{"compound": "vanadium diselenide", "space_group": "P-3m1, No. 164", "system": "nanosheet, 1 layer", "method": "r2SCAN", "remark": "not the ground state", "magnetic moment [Bohr magnetons per atom]": 0.3}
{"compound": "iron", "system": "(001) slab, about 7 Å thick, with Ti for the outermost Fe", "method": "RPBE", "remark": "doubtful", "magnetic moment [Bohr magnetons per atom]": 1.1}